Calculated properties

- gaseous InH2F, name: fluorodihydridoindium: B2GP-PLYP-D3(BJ)//ωB97X-D3(BJ) (remark: not checked against measurements) vertical ionization energy 11.36 eV, adiabatic ionization energy (the cation is rearranged) 8.08 eV, vertical electron affinity 0.26 eV, adiabatic electron affinity 0.82 eV, anion vertical detachment energy 1.72 eV
- gaseous Sb(OEt), name: ethoxoantimony: r²SCAN-D4//ωB97X-D3(BJ) (remark: not checked against measurements) vertical ionization energy 7.77 eV, adiabatic ionization energy 7.59 eV, vertical electron affinity 0.98 eV, adiabatic electron affinity 1.11 eV, anion vertical detachment energy 1.16 eV
- gaseous AlCl(NMe3), name: chloro(trimethylamine)aluminium: CCSD(T)//ωB97X-D3(BJ) (remark: not checked against measurements) vertical ionization energy 7.40 eV, adiabatic ionization energy 6.89 eV
- gaseous PdH2, name: palladium dihydride: ωB97M-V//ωB97X-D3(BJ) (remark: not checked against measurements; a species has a lower, rearranged form) vertical ionization energy 9.24 eV, adiabatic ionization energy (the cation is rearranged) 6.51 eV, vertical electron affinity 2.06 eV, adiabatic electron affinity 2.28 eV